| Crystal | Symmetry | Method | Mean distance from the Bi site to its 6 nearest neighbours [Å] |
|---|---|---|---|
| Bi2 Ge2 Se1 Te4 | Cm, no. 8 | PBEsol | 3.060 |
| ScTaBi2Cl2 | P2/m | PBE+D3(BJ) | 3.169 |
| ordered Bi2Se1.5Te1.5 | P2/m, no. 10 | PBE+D3(BJ) | 3.062 |
| TaNbBi2 | Pc | PBEsol | 2.855 |
| Bi1 Ca4 Nb1 S8 | C2/m, no. 12 | PBE | 2.722 |
| Au1 Bi1 O7 P2 | C2, no. 5 | PBEsol | 2.366 |
| Bi1 O6 Pb2 Ta1 | C2/m, no. 12 | r2SCAN | 2.363 |